Computed values

- borophosphosilicate glass with three B and two P to 14 Si (modelled as Si28B6P4O75), reaction Si-O + H2O → Si-OH + H-O of one molecule with one Si-O bond, at one 1.62 Å bond picked as typical, with the attacked Si bonded to 4 O, and the leaving O to 2 Si at an angle of 143° to the bond: r2SCAN on r2SCAN+rVV10 geometries (remark: the same calculation in r2SCAN+rVV10 missed its lab check on reaction energies; the glass is a bond-switching model) E(product) − E(empty glass) − E(free molecule) 0.43 eV
- amorphous InZnO_x (In/Zn = 1/3), In atom (bonded to 6 O; 3.86 Å from the defect) at interstitial H (charge -1; as H on metal; nearest metals Zn at 1.7 Å, Zn at 1.7 Å, Zn at 2.6 Å, In at 3.0 Å and Zn at 3.1 Å): DFT-r2SCAN (remark: such values missed their lab check, which had only other elements; a learned potential made the glass; usually not the lowest form at this charge; includes a lasting rearrangement of the glass) ¹¹⁵In C_Q 251 MHz, quadrupolar asymmetry 0.26
- gas-phase dissociative electron attachment e⁻ + BHEt2 → BHEt + C2H5⁻: r2SCAN-D4//ωB97X-D3(BJ) (remark: not checked against measurements) thermochemical threshold at 0 K 4.38 eV
- clean (0001)-oriented α-Al2O3 surface, surface Al atom (bonded to 3 O, and to O of the adsorbate; 0.4 Å above the adsorbate-free surface's top heavy atom) beside reacted AlMe2(OiPr) (split into C4H10AlO (on Al and O) and CH3 (on Al)), coverage 0.73 per nm²: r2SCAN on r2SCAN+rVV10 geometries (remark: other products may be lower) Al Bader charge (ground state) 2.48 e, Bader atomic charge q(Al) in the core-hole final state, hole charge counted 2.94 e
- the gas-phase dissociation MgCpBr⁺ → MgBr⁺ + Cp: ωB97M-V//ωB97X-D3(BJ) (remark: not checked against measurements) energy change on dissociation at 0 K 2.38 eV
- low-density amorphous structure of InGaZnO4 at 5.53 grams per cubic centimetre, O atom (bonded to 2 In and 1 Zn at 1.97 to 2.15 Å), defect-free, quenched sample 1: r2SCAN with semicore states (remark: such values missed their lab check; a learned potential made the glass) ¹⁷O quadrupolar coupling constant C_Q 5.75 MHz
- ZnSe (space group F-43m), Fe on Zn's site at the coherent twin boundary on (111), a rotation twin, charge +1: DFT-r2SCAN magnetic moment of Fe at the site nearest the fault plane 3.77 μ_B, local magnetic moment on Fe in the bulk-like region away from the fault 3.77 μ_B
- Ru(0001), with a quarter layer of O in hcp hollows (2×2), reaction aniline → NHPh* + H* (by N-H scission, on the surface's metal atoms), 1.01 nm² cell, gas at 10 Pa: transition-state theory on rev-vdW-DF2//r2SCAN+rVV10 (remark: this method missed its lab check on sticking probabilities; assumes that the H is carried off; with estimated vibrations) log10 of the net rate per site in s⁻¹ at 150 °C, ignoring competing reactions -2.4, log10 of the net rate per site in s⁻¹ at 250 °C, ignoring competing reactions 0.2, log10 of the net rate per site in s⁻¹ at 350 °C, ignoring competing reactions 0.4, log10 of the net rate per site in s⁻¹ at 450 °C, ignoring competing reactions 0.2